Calculations on the (101) surface of NiPtAl2Si2 (P-4m2) (no spin) with r2SCAN yield a γ_surf of 1.48 J/m².
With r2SCAN+rVV10, we obtain for W2SiTeSe5 (P2, monoclinic) a ΔEf of -0.45 eV/atom.
With r2SCAN, we obtain for CuBe2GaTe4 (I-42m, tetragonal) (temperature: 300) a lattice contribution to the c-axis thermal conductivity at room temperature from Boltzmann transport theory at the r2SCAN level of 16.98 W m⁻¹ K⁻¹ and a r2SCAN isotope effect P = (κ_pure − κ_nat)/κ_nat on the lattice thermal conductivity at room temperature of 5.8 %.
Calculations on In6S7 (P21/m) with AMSET without the carriers' screening of phonons (r2SCAN's bands fitted to HSE06's, with spin-orbit coupling) yield an AMSET hole drift mobility at T = 600 K of 10 cm²/Vs, a maximum p-type power factor at 600 K from AMSET of 1.8 μW/(cm K²), a thermoelectric power from AMSET for 10¹⁹ holes/cm³ at 600 K of 283 μV/K, a ZT_max (p-type, T = 600 K, κph assumed) of 0.10, an AMSET hole mobility along the second-best axis at 600 K of 11 cm²/Vs and an intrinsic hole–polar-phonon scattering rate at 600 K of 298.5 per ps.
Calculations on the (110) surface of ThFe4Sb12 (Im-3, cubic) (nonmagnetic calculation) with r2SCAN yield a γ_surf of 0.86 J/m².
Calculations on GaAlTiO5 (Amm2, orthorhombic) with r2SCAN, of the electrons alone, at long wavelengths yield an optical anisotropy Δn of 0.092 and a refractive index n of 2.029.
Calculations on YCo2B2 (Fddd, orthorhombic) with r2SCAN yield an ω_max(Γ) without LO-TO splitting of 773 1/cm, a lowest optic-mode frequency ω_opt,min of 119 1/cm and a root-mean-square vibrational frequency of 393 1/cm.
Calculations on Ca4Sc3N5 (R-3m) with phonons alone in PBEsol, at 300 K yield a 300 K mean free path of conduction electrons of 77.3 nm.
With r2SCAN, from the Fermi surface, we obtain for Sc3ZrN4 (Cmmm, orthorhombic) an average plasma frequency ωp of 5.07 eV.
With r2SCAN, we obtain for the (10-12) surface of Tc2Os3C (P-6m2, hexagonal) a γ_surf of 3.58 J/m².
Calculations on stoiberite (Cu5V2O10) with derived from Berry phases for the Born charges (r2SCAN+U) yield a largest principal value of Z*(V) of 4.74 e.
With r2SCAN+rVV10, we obtain for CaIr4Sn2Sb10 (P1) a volume of 23.9 Å3/atom.